Simulation summary

r2SCAN gives ZrO2 (space group I41/amd) (on the lattice of TiO2) a m_e* of 0.49 m_0. PBE predicts that CdZnW₂O₈ (space group P2) (remark: doubtful) has a m_e* of 1.96 m_0. PBEsol gives Zr₃HfO₈ (space group C2/c) a m_e* of 0.80 m_0. PBEsol predicts that KBSi₂O₆ (space group P2₁2₁2₁) (+3% [001] uniaxial strain) has a m_e* of 0.52 m_0. r2SCAN predicts that SnSi5C6 (space group C2) (at 15 GPa) has a m_e* of 0.29 m_0. PBE+D3(BJ) predicts that Mo₄SSeTe₆ (space group Pm) (+1% [010] uniaxial strain) (remark: doubtful) has a m_e* of 0.60 m_0. r2SCAN gives GaAlInP₃ (space group P3m1) a m_e* of 0.14 m_0. PBE gives LaScAl₂O₆ (space group P4/mmm) a m_e* of 0.82 m_0. PBE predicts that Pb4Sn2S4TeSe (space group Amm2) (+0.5% biaxial strain in the (001) plane) has a m_e* of 0.45 m_0. PBEsol predicts that MgHgIn₄S₈ (space group F-43m) (biaxially strained by +3% in the (110) plane) has a m_e* of 0.08 m_0. PBE gives CdMg₄SSe₄ (space group Imm2) a m_e* of 0.19 m_0. PBE gives Sc₅AlN₆ (space group R3) a m_e* of 0.49 m_0.